tetragonal Be2SrPAs (space group I4mm, #107), neutral As vacancy defect, supercell size: 25 atoms, reference: pure elements | DFT (r2SCAN) | formation energy: 3.28 eV
trigonal Al4GaIn3P8 (space group P3m1, #156), neutral Ga on the In site (site 1 of 3), supercell size: 48 atoms, reference: pure elements | DFT (LDA) (remark: doubtful: it includes the strain energy of another functional's geometry) | formation energy: -0.41 eV
monoclinic Sc4AsTe4 (space group C2/m, #12), neutral Te vacancy defect (5-fold site), supercell size: 27 atoms, reference: pure elements | DFT-PBEsol | formation energy: 3.42 eV
monoclinic NbHfLaN3 (space group P21/m, #11), neutral Hf on the Nb site, supercell size: 24 atoms, reference: pure elements | MACE-MPA-0 (machine-learned potential) | formation energy: -0.84 eV
hexagonal In3Cu2Au3Pd (space group P-62m, #189), neutral Au on the In site, supercell size: 27 atoms, reference: pure elements | DFT-PBEsol | formation energy: 0.07 eV
monoclinic AuPdCa (space group C2/m, #12), neutral Ca vacancy defect, supercell size: 36 atoms, reference: pure elements | hybrid DFT (HSE06) (remark: doubtful: it includes the strain energy of another functional's geometry) | formation energy: 1.31 eV
tetragonal Al2MgSe4 (space group I-4, #82), neutral native Se interstitial, supercell size: 56 atoms, reference: pure elements | SevenNet-l3i5 (machine-learned potential) | formation energy: 1.51 eV
Mg3CdZn4O8 (space group P3m1), neutral Mg vacancy (site 1 of 3), 48-atom cell, from the pure elements | r2SCAN+rVV10 | formation energy: 8.77 eV
trigonal In3AuRh2Y3 (space group P31m, #157), neutral Rh vacancy defect, supercell size: 27 atoms, reference: pure elements | rVV10 (remark: doubtful: it includes the strain energy of another functional's geometry) | formation energy: 1.72 eV
hexagonal PtCo3Sc2 (space group P63/mmc, #194), neutral Sc on the Co site, supercell size: 36 atoms, reference: pure elements | DFT-PBEsol | formation energy: 0.63 eV
rhombohedral KIBr2 (space group R-3m, #166), neutral Br vacancy defect, supercell size: 28 atoms, reference: pure elements | DFT (LDA) (remark: doubtful: it includes the strain energy of another functional's geometry) | formation energy: 2.12 eV
tetragonal Ba2F2BrI (space group P4mm, #99), neutral F vacancy defect, supercell size: 24 atoms, reference: pure elements | DFT-PBEsol | formation energy: 6.21 eV
tetragonal InMgBa4 (space group P4/mmm, #123), neutral Ba vacancy defect (4-fold site), supercell size: 24 atoms, reference: pure elements | vdW-DF2 (remark: doubtful: it includes the strain energy of another functional's geometry) | formation energy: 1.10 eV
Zn8S4Se3Te (space group P3m1), neutral Se vacancy (site 2 of 3), 48-atom cell, from the pure elements | optB88-vdW (remark: doubtful: it includes the strain energy of another functional's geometry) | formation energy: 3.25 eV
Na2NbVS4 (space group P-6m2), neutral S-on-Na antisite, 32-atom cell, from the pure elements | DFT-PBEsol | formation energy: 1.93 eV
Cs2NaLi3As2 (space group Pm), neutral Na-on-As antisite (next to 4 Li and 2 Na), 32-atom cell, from the pure elements | DFT (LDA) (remark: doubtful: it includes the strain energy of another functional's geometry) | formation energy: 3.26 eV
In4AsSb3 (space group I-42m), neutral In vacancy, 32-atom cell, from the pure elements | hybrid DFT (HSE06) (remark: doubtful: it includes the strain energy of another functional's geometry) | formation energy: 3.40 eV
rhombohedral Pd2Te3 (space group R-3m, #166), neutral Te vacancy defect (6-fold site), supercell of 35 atoms, under palladium-rich conditions | PET-OMAD-S (machine-learned potential) | formation energy: 1.38 eV
tetragonal ZnCu6Pt (space group P4/mmm, #123), neutral Pt on the Cu site (site 1 of 2), supercell size: 32 atoms, reference: pure elements | hybrid DFT (HSE06) (remark: doubtful: it includes the strain energy of another functional's geometry) | formation energy: -0.32 eV
orthorhombic RbTe (space group Pbam, #55), neutral native Te interstitial, supercell of 32 atoms, under tellurium-rich conditions | DFT (r2SCAN) | formation energy: 0.79 eV
SnGe11 (space group Pm), neutral O interstitial, 24-atom cell, Sn-rich | DFT (r2SCAN) | formation energy: -1.55 eV
Zr3TiN4 (space group P-1), neutral Zr vacancy (site 2 of 2), 32-atom cell, from the pure elements | BEEF-vdW (remark: doubtful: it includes the strain energy of another functional's geometry) | formation energy: 2.27 eV
KAgCdS2 (space group P2/c), neutral K vacancy, 30-atom cell, from the pure elements | DFT (LDA) (remark: doubtful: it includes the strain energy of another functional's geometry) | formation energy: 3.64 eV
monoclinic Ga3In3Sc2N8 (space group Cm, #8), neutral In vacancy defect (site 2 of 3), supercell size: 32 atoms, reference: pure elements | optPBE-vdW (remark: doubtful: it includes the strain energy of another functional's geometry) | formation energy: 5.66 eV
tetragonal Mo2CaSrO8 (space group I-4m2, #119), neutral Mo vacancy defect (site 2 of 2), supercell size: 36 atoms, reference: pure elements | hybrid DFT (HSE06) | formation energy: 17.09 eV
hexagonal Al2Fe6B (space group P-62m, #189), neutral Al on the Fe site (14-fold site), supercell size: 27 atoms, reference: pure elements | hybrid DFT (HSE06) (remark: doubtful: it includes the strain energy of another functional's geometry) | formation energy: 0.73 eV
tetragonal Rb3FrSe2 (space group P-4m2, #115), neutral Rb vacancy defect (site 1 of 3), supercell size: 24 atoms, reference: pure elements | MS-B86bl (remark: doubtful: it includes the strain energy of another functional's geometry) | formation energy: 2.20 eV
monoclinic Sn2TiWS8 (space group C2/m, #12), neutral S vacancy defect (next to 2 Sn and 1 Ti), supercell size: 24 atoms, reference: pure elements | DFT (r2SCAN) | formation energy: 0.69 eV
monoclinic ZnCd2S2Se (space group Cm, #8), neutral S vacancy defect (next to 4 Cd), supercell size: 24 atoms, reference: pure elements | WC (remark: doubtful: it includes the strain energy of another functional's geometry) | formation energy: 2.62 eV
tetragonal NiMgSi3 (space group I4mm, #107), neutral Si on the Mg site, supercell size: 25 atoms, reference: pure elements | r2SCAN-L (remark: doubtful: it includes the strain energy of another functional's geometry) | formation energy: 1.47 eV
tetragonal Ru2LaMgGe2 (space group P4mm, #99), neutral Ge on the Mg site, supercell size: 24 atoms, reference: pure elements | DFT (r2SCAN) | formation energy: 0.97 eV
PdNb2S6 (space group C2/m), neutral Pd-on-S antisite (site 2 of 3), 27-atom cell, from the pure elements | PET-OMat-S (machine-learned potential) (remark: doubtful: it includes the strain energy of another functional's geometry) | formation energy: 1.54 eV